tetragonal thallium monosulfide (space group I4/mcm); DFT (r2SCAN); E_f -0.33 eV/atom [measured: formation enthalpy = -52.72 kJ/mol (298 K)]
tetragonal Sm₂Mg₁₁Zn₃ (space group P4/mmm); DFT (r2SCAN); E_f -0.09 eV/atom
orthorhombic KNbS₃ (space group Cmcm); r2SCAN+rVV10; E_f -1.26 eV/atom
tetragonal Sr₂NiO₂Cl₂ (space group I4/mmm); r2SCAN+U; E_f -2.46 eV/atom
orthorhombic CoBeB (space group Cmcm); DFT (PBE); E_f -0.28 eV/atom
Ba2CdO2S (space group R3m); r2SCAN+rVV10; E_f -2.18 eV/atom
rhombohedral thulium(III) sulfide (space group R3̄); DFT (r2SCAN); E_f -2.38 eV/atom
trigonal Li₂ZnGe₃ (space group P3m1); DFT (r2SCAN); E_f -0.22 eV/atom
orthorhombic RbCuZrTe₃ (space group Cmcm); DFT (r2SCAN); E_f -0.96 eV/atom
monoclinic Bi₄Ge₅Te₁₁ (space group Cm); r2SCAN+D4; E_f -0.15 eV/atom
rhombohedral NaCu₂Ti₂Te₄ (space group R3m), no spin; DFT (r2SCAN); E_f -0.46 eV/atom
rhombohedral HeCuF₃ (space group R3̄c); DFT (r2SCAN); E_f -1.28 eV/atom
AcBi2NiNpO9 (space group P21); r2SCAN+U; E_f -2.24 eV/atom
monoclinic LiGeSbO₄ (space group P2₁); r2SCAN+U; E_f -1.84 eV/atom
orthorhombic sodium tetrachloromercurate (space group Imma); DFT (r2SCAN); E_f -1.52 eV/atom
trigonal Fe₄PdP (space group P3̄m1); DFT (r2SCAN); E_f -0.05 eV/atom